Calculated properties

formula; symmetry; system; experimental value; theory; remark; result
LaPt₂Si₂; P4/nmm, tetragonal; (110) surface plane, 8.5 Å film; -; PBEsol; -; γ_surf 1.37 J m⁻²
wurtzite zinc(II) sulfide; -; (11-20) surface plane, 9.5 Å film; bulk ZnS (2H, P63mc): band gap 3.91 eV (2 K, gap at Gamma); PBE; -; calculated Eg (direct) 2.720 eV
InB₂N₃; R-3c, rhombohedral; two-dimensional crystal, 1 layer; -; LDA; -; IP 5.65 eV
zircon-type hafnium orthosilicate; -; (110) surface plane, 9.3 Å film; -; PBEsol; -; "mean NN distance 1.717 angstrom; geometric slab thickness excluding atomic radii 8.853 angstrom; shortest interatomic distance 1.622 angstrom"
HfSi3O8; C2; N substituting for O (site 1 of 4), 1 in 16; -; PBE+rVV10L; -; "total magnetization of the cell 1 Bohr magnetons; highest spin magnetic moment among all atomic sites 0.522 Bohr magnetons"
GaAlB₄N₆; Cm, monoclinic; neutral V_N (site 6 of 6), 36-atom cell, from the pure elements; -; r2SCAN; -; defect formation enthalpy ΔHf 5.28 eV
Nb₅C₂N₃; Cm, monoclinic; neutral V_Nb (site 5 of 5), 30-atom cell; -; PBE; -; DOS within ~0.4 eV of EF 0.417 states/eV per atom
Ag (elemental silver); Fm-3m, cubic; (111) surface plane, 4.8 Å film; -; SCAN; -; DOS within ~0.2 eV of EF 0.284 states/eV per atom
Sn2GeSe6; -; sheet; -; PBE; -; electron affinity (EA) 5.47 eV
Ca₂Si₂AsP₂Br₃; Cm, monoclinic; -; -; PBEsol; -; "average distance from As to the nearest atom 2.283 angstrom; average distance from P to the nearest atom 2.228 angstrom"
Pb₃C₂Ge; P3m1, trigonal; (11-20) surface plane, 8.0 Å film; -; r2SCAN; -; electron affinity (EA) 4.22 eV
α-elemental tin; -; (001) surface plane, 11.4 Å film, hydrogen-capped; -; PW91; -; IP 4.80 eV
Hf₂SiGe₃N₈; Cm, monoclinic; -; -; SevenNet-l3i5 (machine-learned potential); -; "modulus of rigidity (Hill average) 69.76 GPa; VRH Young's modulus 187.7 GPa; highest zone-center phonon frequency of the computed cell 833.4 cm⁻¹; mixing energy relative to HfGe₂N₄ and HfSi₂N₄ in the R3m structure 2.959 meV per atom; VRH Poisson's ratio 0.345; polycrystalline longitudinal sound velocity 6.239 km s⁻¹"
Y₂VPO₈; I-4m2, tetragonal; -; -; PBEsol; -; bulk modulus 141 GPa
ReSTe; R3m; sheet, 2 layers; -; PBE; -; DOS within ~0.2 eV of EF 0.839 states/eV per atom
SnGe₂Se₂Te; P3m1, trigonal; (11-20) surface plane, 6.2 Å film; -; optB88-vdW; -; electron affinity (EA) 4.41 eV
Sc₃AlInN₅; Cm, monoclinic; -; -; PBE; -; directionally averaged hole effective mass (harmonic mean) 0.594 m_0
C (carbon); -; Si_C in a sheet, 1 in 32; -; r2SCAN; -; "a-axis lattice constant 2.476 angstrom; distance between the outermost atomic planes 1.239 angstrom; average bond length at the dopant site (3 nearest neighbors) 1.750 angstrom; relative change in area per atom 1.626 %"
RbLaSi₄; C222₁, orthorhombic; -; -; PET-OMat-S (machine-learned potential); -; "modulus of rigidity (Hill average) 23.91 GPa; VRH Young's modulus 62.68 GPa; highest zone-center phonon frequency of the computed cell 394.2 cm⁻¹; VRH Poisson's ratio 0.311; polycrystalline longitudinal sound velocity 4.723 km s⁻¹; polycrystalline shear wave velocity 2.475 km s⁻¹"
NiCu; -; (100) film, about 8 Å thick ({111} on the underlying cubic axes), with Pd for the outermost Cu; -; PBEsol; doubtful; "DOS within ~0.2 eV of EF 1.413 states/eV per atom; highest spin magnetic moment among all atomic sites 0.553 Bohr magnetons"
ZrBeSi; P6₃/mmc, hexagonal; neutral Be_Si, 24-atom cell, from the pure elements; -; SevenNet-l3i5 (machine-learned potential); -; defect formation enthalpy ΔHf 1.32 eV
ZrSiO₄ (zirconium orthosilicate); I-4m2, tetragonal; (100) surface plane, 7.4 Å film; -; PBEsol; -; γ_surf 0.74 J m⁻²
ScGaO₃; Pnma, orthorhombic; (001) surface plane, 5.0 Å film; -; MACE-MPA-0 (machine-learned potential); -; γ_surf 1.35 J m⁻²
ZrTiN₂; P3m1, trigonal; -; -; PBEsol; -; DOS within ~0.4 eV of EF 0.292 states/eV per atom
TaReSi₄; C2/m, monoclinic; -; -; PBE; -; V/N 13.9 Å^3/atom
PdSbTe; P2₁3, cubic; (001) surface plane, 13.3 Å film; -; LDA; -; DOS within ~0.2 eV of EF 0.456 states/eV per atom
InBAl₂Sb₃P; Amm2, orthorhombic; -; -; PBEsol; -; mixing energy relative to InBAl₂Sb₄ and InBAl₂P₄ in the Pmm2 structure 40.52 meV per atom
Ti2SiGe; Pmn21; (100) surface, 5.5 Å film; -; r2SCAN; -; "mean NN distance 2.488 angstrom; geometric slab thickness excluding atomic radii 4.039 angstrom; shortest interatomic distance 2.423 angstrom"
W₄S₇Se; P3m1, trigonal; -; -; HSEsol; -; "calculated max. energy gap near EF 1.252 eV; calculated energy gap between occupied and unoccupied states 1.252 eV"
Ta₂WMo₂; I4mm, tetragonal; -; -; PBE; -; DOS within ~0.4 eV of EF 0.513 states/eV per atom
rock-salt calcia; -; (110) surface plane, 13.3 Å film; bulk CaO (NaCl type, Fm-3m): smallest direct gap 6.88 eV (single crystal, 2 K, direct gap at X point); HSE06@PBE; -; calculated Eg (direct) 3.654 eV
Sn₃SSe₅; R3, rhombohedral; two-dimensional crystal, 1 layer; -; LDA; doubtful; IP 6.05 eV